Mo9 Ni1 Si6 [I-42m], (211)-oriented surface, ISPIN = 1
functional: r²SCAN
surface energy: 2.43 J/m²

Pb4 S4 Sn1 Te1 [R3m]
functional: r²SCAN
density: 7.21 g/cm³
energy above competing phases: 30 meV/atom
cohesive energy: 3.43 eV/atom

LaPTe4 [P-1]
functional: rev-vdW-DF2
volume: 32.9 Å³ per atom

Nb2 O6 Sn1 [C2/c], (100)-oriented surface
functional: r²SCAN
adsorption energy of H on an anion: 0.48 eV

C3 N1 Ti8 [P6<sub>3</sub>mc]
functional: r²SCAN
shear modulus: 87 GPa
Young's modulus: 222 GPa

As2 Cu2 Sr1 [I4/mmm], (103)-oriented surface
functional: r2SCAN+rVV10
surface energy: 0.58 J/m²

L12 Fe<sub>3</sub>Al [Pm-3m]
functional: r²SCAN
net magnetic moment: 1.80 μB per atom
lab value: Fe3Al (Fm-3m): saturation moment per atom = 1.3 μB

YFeB4 [Pbam]
functional: r²SCAN
volume: 9.6 Å³ per atom